{"formula": "orthorhombic AlInSbAs", "sg": "Pmn21, orthorhombic", "xc": "MACE-MPA-0 (machine-learned potential)", "volume [Å³ per atom]": 29.0}
{"formula": "monoclinic Sb4SSe2Te3", "sg": "Cm, monoclinic", "xc": "PET-MAD-S 1.6+D3(BJ) (machine-learned potential)", "volume [Å³ per atom]": 29.6}
{"formula": "rock-salt tin monophosphide", "case": "aluminum on the tin site (Al_Sn), 1 in 16", "xc": "r2SCAN+D3(BJ)-ATM+SOC", "density of states within about 0.4 eV of the Fermi level [states/eV per atom]": 0.302}
{"formula": "monoclinic In3AgNa2S6", "sg": "C2/m, monoclinic", "xc": "GGA-PBEsol", "shortest distance between two atoms [Å]": 2.605}
{"formula": "trigonal ZnCdMg2O4", "sg": "P3m1, trigonal", "case": "neutral cadmium vacancy defect (Vac_Cd), 32-atom cell", "xc": "GGA-PBEsol", "mean outward shift of the defect site's first shell of neighbours [Å]": 0.086, "largest shift of a host atom [Å]": 0.292}
{"formula": "tetragonal BVO (BiVO4)", "sg": "P4/nbm, tetragonal", "case": "(100) slab, 5.6 Å film", "xc": "GGA-PBEsol", "ionization energy [eV]": 7.53}
{"formula": "InGa3Al2P6", "sg": "P1", "xc": "GGA-PBE", "mean distance from In to its 4 nearest neighbours [Å]": 2.544}
{"formula": "α-sodium disulfide", "case": "(10-10) slab, 11.1 Å film", "xc": "HSE06@PBE", "computed band gap [eV]": 1.44}
{"formula": "monoclinic Ta2YLaO8", "sg": "P2, monoclinic", "case": "neutral oxygen self-interstitial (O_i), 24-atom cell", "xc": "GGA-PBE", "computed widest gap near the Fermi level [eV]": 3.786, "computed gap between filled and empty levels [eV]": 3.786}
{"formula": "rhombohedral BaHfSbBi", "sg": "R3m, rhombohedral", "case": "(11-20) slab, 8.8 Å film", "xc": "optB88-vdW", "electron affinity [eV]": 3.63}
{"formula": "Mg3Li2Au", "sg": "P-3m1", "case": "neutral Mg vacancy (14-fold site), 36-atom cell", "xc": "GGA-PBEsol", "density of states within about 0.4 eV of the Fermi level [states/eV per atom]": 0.373}
{"formula": "orthorhombic NiCo2Si6", "sg": "Immm, orthorhombic", "case": "(100) slab, 7.5 Å film", "xc": "GGA-PBEsol", "density of states within about 0.2 eV of the Fermi level [states/eV per atom]": 0.514}